{"compound": "rhombohedral Ba2AuN", "space_group": "R3m", "method": "evGW0@r²SCAN", "theoretical smallest direct gap [eV]": 1.238}